Computed values

* Ba3V2O8 [R-3m]: r2SCAN formation energy from the elements -3.15 eV/atom
* Mn2CrCl6 [Pnnm]: r2SCAN+U formation energy from the elements -1.51 eV/atom
* Au2PS2 [C2/m]: r2SCAN+rVV10 formation energy from the elements -0.10 eV/atom
* CuNiCr4S8 [F-43m]: r2SCAN formation energy from the elements -0.90 eV/atom
* Sr2ZnTeO6 [P21/c]: r2SCAN formation energy from the elements -2.23 eV/atom
* LaAlTiO5 [C2/m]: r2SCAN formation energy from the elements -3.44 eV/atom
* Na4Mn2(P2O7)F6 [P2/c]: r2SCAN+U formation energy from the elements -2.69 eV/atom
* TiInB [R-3m]: r2SCAN formation energy from the elements -0.59 eV/atom
* BaMnCuAs2 [Cccm]: r2SCAN formation energy from the elements -0.78 eV/atom
* Mg5ZnBi4 [P3m1]: HSE06+D3 formation energy from the elements -0.25 eV/atom
* WRu3Ga2 [P4/nmm]: r2SCAN formation energy from the elements -0.32 eV/atom
* KSnCl3 [Pnma]: r2SCAN formation energy from the elements -1.60 eV/atom
* CeZrAs4 [Pmn21]: r2SCAN formation energy from the elements -1.04 eV/atom
* Cr2SbO6 [P-31c]: PBE formation energy from the elements -1.59 eV/atom
* CdFeF6 [P-1]: r2SCAN+U formation energy from the elements -2.25 eV/atom
* TaReGe [Ima2]: r2SCAN formation energy from the elements -0.22 eV/atom
* BiOF [P-62m]: r2SCAN formation energy from the elements -1.75 eV/atom
* Cs2ZnSnO4 [I-4]: r2SCAN+rVV10 formation energy from the elements -1.74 eV/atom
* Sc2Rh5ZnB2 [P4/mmm]: r2SCAN formation energy from the elements -0.69 eV/atom
* PbZrO3 [R3c]: r2SCAN+rVV10 formation energy from the elements -2.76 eV/atom
* Na2CdTe [Fm-3m]: r2SCAN+rVV10 formation energy from the elements -0.58 eV/atom
* Zr6PbBi [P-4m2]: r2SCAN formation energy from the elements -0.25 eV/atom
* La2Co4SnGe3 [P4mm]: r2SCAN formation energy from the elements -0.45 eV/atom
* Cr2(CN2)3 [R-3c]: r2SCAN formation energy from the elements -0.27 eV/atom
* Li2CdO2 [Fdd2]: HSE06 formation energy from the elements -1.50 eV/atom
* Li2O2·2H2O [Immm]: r2SCAN formation energy from the elements -1.20 eV/atom
* La2Fe2S5 [Cmc21]: r2SCAN formation energy from the elements -1.62 eV/atom
* La2NiOsO6 [P21/c]: r2SCAN formation energy from the elements -2.46 eV/atom
* Ti3Co5Al3 [Imm2]: PBE formation energy from the elements -0.56 eV/atom
* Ba2ZnB6O12 [P-1]: r2SCAN formation energy from the elements -2.72 eV/atom
* BaCuScSe3 [Cmcm]: r2SCAN formation energy from the elements -1.74 eV/atom
* Rb2Ba(CO3)2 [R-3m]: PBE0 formation energy from the elements -2.04 eV/atom